Simulation summary

ωB97X-D3(BJ) gives gaseous Si(CF3)F⁻ (doublet, anion of: fluoro(trifluoromethyl)silicon) a Si–C distance of 2.003 Å, a distance from the silicon centre to a ligand fluorine atom of 1.687 Å and a θ_C-Si-F of 94 °.
B3LYP-D4/C-PCM gives the first transition state in the aqueous cleavage of the Si-C bond of Si(OH)3-CH2NH2 (a cluster model of a low-k film, as made or after a plasma) by HF2⁻ (3 further explicit waters, etchant at 1 mol/L, associative path; at this point: Si-F forms) a d(Si–C) for the bond to the leaving group of 1.891 Å, an imaginary frequency (absolute value) of 178 cm-1, an interatomic distance r(Si-F) for the developing bond of 2.256 Å and an angle between the forming bond and the leaving-group bond of 83 °.
ωB97X-D3(BJ) gives the gas-phase ligand-exchange pathway from SiH3N(CH3)2 + Al(CH3)3 to SiH2(CH3)(N(CH3)2) + AlH(CH3)2 an interatomic distance R(Si-C) of the newly created bond in the first product of 1.87 Å, a MBO(Si–C) for the new bond in the first product of 1.10, a Si Hirshfeld charge (first product) of 0.36 e, an interatomic distance R(Al-H) of the newly created bond in the second product of 1.59 Å, a MBO of the newly formed Al–H bond in product 2 of 0.94 and a Hirshfeld atomic charge of Al in the second reaction product of 0.55 e.
B3LYP-D4/C-PCM gives the second transition state in the aqueous cleavage of the Si-C bond of Si(OH)2F-CH3 (a cluster model of a low-k organosilicate) by acid hydrolysis with H3O⁺ (3 further explicit waters, etchant at 1 mol/L, associative path; at this point: Si-C breaks and 2 H transfers) a d(Si–C) for the bond to the leaving group of 2.037 Å and an imaginary frequency (absolute value) of 1178 cm-1.
B3LYP-D4/C-PCM gives the intermediate in the aqueous cleavage of the Si-C bond of Si(OH)3-CH2SiH3 (a cluster model of SiC or SiCO) by HF (no further explicit waters, etchant at 1 mol/L, associative path; at this point: adduct) a d(Si–C) for the bond to the leaving group of 1.864 Å, a silicon–fluorine distance in the new bond of 1.725 Å and a new bond–leaving group bond angle of 93 °.
ωB97X-D3(BJ) gives gaseous SiMe2F2 (name: difluorodimethylsilane) a distance from the silicon centre to a ligand carbon atom of 1.847 Å, a distance from the silicon centre to a ligand fluorine atom of 1.602 Å, a ∠C–Si–C of 116 °, a θ_C-Si-F of 109 ° and a ∠F–Si–F of 106 °.
B3LYP-D4/C-PCM predicts that the intermediate in the aqueous cleavage of the Si-C bond of Si(CH2SiH3)F2-CH2SiH3 (a cluster model of SiC or SiCO) by HF2⁻ (3 further explicit waters, etchant at 1 mol/L, associative path; at this point: adduct) has a d(Si–C) for the bond to the leaving group of 1.873 Å.
ωB97X-D3(BJ) predicts that the product complex for the gas-phase silylation reaction Pt(CH2CHCH2)2 + Si2H6 → Pt(CH2CHCH2)(SiH3) + SiH3CH2CHCH2 (S = 0) has a d(Si–C) for the bond formed by the reaction of 1.88 Å and a Si-C MBO (bond formed on reaction) of 1.04.
PBE0-D3(BJ) predicts that gaseous SiMe2(NMe2)2 has a Si-L bond length (L bound through C) of 1.873 Å, a Si-L bond length (L bound through N) of 1.725 Å, an IAO charge on the central Si of 1.36 e and a QTAIM charge on the central Si of 3.01 e.
ωB97X-D3(BJ) gives the transition state of the gas-phase reaction Ru(C2H5)Cp(CO)2 + cyclo[NHSiH2NHSiH2] → Ru(NHSiH2NHSiH2CH2CH3)Cp(CO)2 (singlet path; second reactant: a molecular model of a silazane ring of two Si; surface modeled: silicon nitride) a Si···C separation in the nascent bond of 2.04 Å and a Mayer bond order between the bond-forming Si and C atoms of 0.73.
B3LYP-D4/C-PCM gives the first transition state in the aqueous cleavage of the Si-C bond of SiF3-CH3 (a cluster model of a low-k organosilicate) by HF (2 further explicit waters, etchant at 1 mol/L, associative path; at this point: Si-F forms and H transfer) a d(Si–C) for the bond to the leaving group of 1.835 Å, an imaginary frequency (absolute value) of 250 cm-1, an interatomic distance r(Si-F) for the developing bond of 2.215 Å and an angle between the forming bond and the leaving-group bond of 82 °.
ωB97X-D3(BJ) predicts that the initial complex of Ta(CH3)3Cl2 with SiH2Cl2 on the gas-phase ligand-exchange pathway to Ta(CH3)2Cl3 + SiH2ClCH3 (S = 0) has a d(Si–C) for the bond formed by the reaction of 4.13 Å and a Si-C MBO (bond formed on reaction) of 0.00.
B3LYP-D4/C-PCM gives the second transition state in the aqueous cleavage of the Si-C bond of SiF3-CH(SiH3)2 (a cluster model of SiC or SiCO) by OH⁻ (3 further explicit waters, etchant at 1 mol/L, associative path; at this point: Si-C breaks) a d(Si–C) for the bond to the leaving group of 3.015 Å and an imaginary frequency (absolute value) of 163 cm-1.
ωB97X-D3(BJ) predicts that the gas-phase Rh(CH2CHCH2)3 + SiCl4 ligand-exchange product complex before dissociation into Rh(CH2CHCH2)2Cl and SiCl3CH2CHCH2 (S = 0) has a d(Si–C) for the bond formed by the reaction of 1.85 Å and a Si-C MBO (bond formed on reaction) of 1.11.
B3LYP-D4/C-PCM predicts that the intermediate in the aqueous oxidation of the Si-C bond of Si(OH)3-CH3 (a cluster model of a low-k organosilicate) by H2O2 (3 further explicit waters, etchant at 1 mol/L, multistep oxidation; at this point: adduct) has a d(Si–C) for the bond to the leaving group of 1.879 Å.
ωB97X-D3(BJ) gives the product complex of the gas-phase reaction Ru(cyclo[CHCHCHCHN])(EtCp) + SiH(NH2)3 → RuH(cyclo[CHCHCHCHN]) + Si(NH2)3(cyclo[C(CH2CH3)CHCHCHCH]) (singlet; second reactant: a molecular model of a hydride on nitride; surface modeled: silicon nitride) a d(Si–C) for the bond formed by the reaction of 1.90 Å and a Si-C MBO (bond formed on reaction) of 0.91.
ωB97X-D3(BJ) predicts that the transition state of the gas-phase reaction HfCpCl3 + Si(NH2)4 → Hf(NH2)Cl3 + Si(NH2)3(cyclo[CHCHCHCHCH]) (singlet path, step 2 of 2; second reactant: a molecular model of an amino group; surface modeled: silicon nitride) (remark: another of the model's groups binds in the highest saddle, which may lie too low) has a d(Si–C) for the bond formed by the reaction of 1.89 Å and a Si-C MBO (bond formed on reaction) of 0.94.
B3LYP-D4/C-PCM predicts that the first transition state in the aqueous cleavage of the Si-C bond of SiF-CH2 at a corner of the cage Si4(CH2)6, whose other corners bear H (a cluster model of SiC) by HF (3 further explicit waters, etchant at 1 mol/L, associative path; at this point: Si-F forms and 2 H transfers) (remark: a structure keeps a stray imaginary mode) has a d(Si–C) for the bond to the leaving group of 1.968 Å, an imaginary frequency (absolute value) of 103 cm-1, an interatomic distance r(Si-F) for the developing bond of 1.816 Å and an angle between the forming bond and the leaving-group bond of 167 °.
ωB97X-D3(BJ) gives the gas-phase ligand exchange Si(CH3)3(N(CH3)2) + SiH3N(CH3)2 → Si(CH3)2(N(CH3)2)2 + SiH3CH3 a first reactant's reacting Si–C bond length of 1.87 Å, a Mayer's bond order for the reacting silicon-carbon bond in the first-listed reactant of 1.13, an atomic charge of Si in the first reactant from Hirshfeld population analysis of 0.41 e, a length of the silicon–nitrogen bond that reacts in the second reactant of 1.72 Å, a Mayer bond order of the reacting Si-N bond in the second reactant of 1.11 and a charge on the silicon centre in the second reactant by Hirshfeld partitioning of 0.34 e.
ωB97X-D3(BJ) gives gaseous SiMe(NHMe)⁺ (doublet, cation of: methyl(methylamido)silicon) a distance from the silicon centre to a ligand carbon atom of 1.852 Å, a Si–N distance of 1.646 Å and a θ_C-Si-N of 120 °.
ωB97X-D3(BJ) predicts that the reactant complex of the gas-phase reaction RuCp2 + Si(OH)3(Si(OH)3) → Ru(Si(OH)3)Cp + Si(OH)3(cyclo[CHCHCHCHCH]) (singlet; second reactant: a molecular model of an oxygen vacancy, which is an Si-Si bond; surface modeled: silica) has a d(Si–C) for the bond formed by the reaction of 3.72 Å and a Si-C MBO (bond formed on reaction) of 0.00.
B3LYP-D4/C-PCM predicts that the first transition state in the aqueous cleavage of the Si-C bond of Si(OH)3-CH2NH2 (a cluster model of a low-k film, as made or after a plasma) by acid hydrolysis with H3O⁺ (3 further explicit waters, etchant at 1 mol/L, associative path; at this point: Si-O forms) has a d(Si–C) for the bond to the leaving group of 1.888 Å, an imaginary frequency (absolute value) of 104 cm-1, an interatomic distance r(Si-O) for the developing bond of 2.263 Å and an angle between the forming bond and the leaving-group bond of 79 °.
ωB97X-D3(BJ) gives the reactant complex of the gas-phase silylation Ni(CH2CHCH2)2 + Si2H6 → Ni(CH2CHCH2)(SiH3) + SiH3CH2CHCH2 (singlet) a d(Si–C) for the bond formed by the reaction of 2.66 Å and a Si-C MBO (bond formed on reaction) of 0.24.
B3LYP-D4/C-PCM predicts that the second transition state in the aqueous cleavage of the Si-C bond of Si(OH)3-CH3 (a cluster model of a low-k organosilicate) by H3PO4 (3 further explicit waters, etchant at 1 mol/L, dissociative path; at this point: Si-O forms and 4 H transfers) has a d(Si–C) for the bond to the leaving group of 3.915 Å, an imaginary frequency (absolute value) of 57 cm-1, an interatomic distance r(Si-O) for the developing bond of 3.063 Å and an angle between the forming bond and the leaving-group bond of 88 °.
PBE0-D3(BJ) predicts that gaseous Si(CH2SiMe3)(NMe2)3 has a Si-L bond length (L bound through C) of 1.867 Å, a Si-L bond length (L bound through N) of 1.729 Å, an IAO charge on the central Si of 1.41 e and a QTAIM charge on the central Si of 3.08 e.
B3LYP-D4/C-PCM gives the second transition state in the aqueous cleavage of the Si-C bond of Si(OH)3-CH(SiH3)2 (a cluster model of SiC or SiCO) by HF2⁻ (3 further explicit waters, etchant at 1 mol/L, associative path; at this point: Si-C breaks and H transfer) a d(Si–C) for the bond to the leaving group of 2.850 Å and an imaginary frequency (absolute value) of 189 cm-1.
ωB97X-D3(BJ) gives the transition state of the gas-phase reaction Ru(C2H5)Cp(CO)2 + Si(OH)(OSiH3)3 → RuCp(OH)(CO)2 + Si(OSiH3)3(CH2CH3) (singlet path; second reactant: a molecular model of a lone silanol; surface modeled: silica) a Si···C separation in the nascent bond of 1.93 Å and a Mayer bond order between the bond-forming Si and C atoms of 1.00.
ωB97X-D3(BJ) predicts that the transition state for the gas-phase ligand-exchange reaction Si(CH3)4 + AlCl3 → SiCl(CH3)3 + Al(CH3)Cl2 (singlet-state reaction) has a length of the Si-C bond being cleaved of 2.58 Å, a MBO of the breaking Si–C bond of 0.32, a length of the Al-Cl bond being cleaved of 2.19 Å, a MBO of the breaking Al–Cl bond of 0.82, a Si···Cl separation in the nascent bond of 2.63 Å and a Mayer bond order between the bond-forming Si and Cl atoms of 0.38.
PBE0-D3(BJ) predicts that gaseous SiMe3(NHMe) has a Si-L bond length (L bound through C) of 1.878 Å, a Si-L bond length (L bound through N) of 1.729 Å, an IAO charge on the central Si of 1.30 e and a QTAIM charge on the central Si of 2.94 e.
ωB97X-D3(BJ) gives gaseous SiEt4 (name: tetraethylsilane) a distance from the silicon centre to a ligand carbon atom of 1.881 Å, a smallest angle between two Si–C bonds at the same Si atom of 108 ° and a θ_max(C–Si–C) of 110 °.
ωB97X-D3(BJ) predicts that gaseous Si(CH2Ph)F3 (name: (benzyl)trifluorosilane) has a distance from the silicon centre to a ligand carbon atom of 1.839 Å, a distance from the silicon centre to a ligand fluorine atom of 1.585 Å, a min ∠C-Si-F of 111 °, a maximum C–Si–F valence angle of 112 °, a smallest angle between two Si–F bonds at the same Si atom of 107 ° and a θ_max(F–Si–F) of 108 °.
ωB97X-D3(BJ) gives the transition state of the gas-phase protolysis SiCl(CH3)3 + HCOOH → SiCl(CH3)2(OCHO) + CH4 (singlet path) a length of the Si-C bond being cleaved of 2.10 Å, a MBO of the breaking Si–C bond of 0.69, a length of the H-O bond being cleaved of 1.33 Å, a MBO of the breaking H–O bond of 0.37, a Si···O separation in the nascent bond of 1.98 Å and a Mayer bond order between the bond-forming Si and O atoms of 0.63.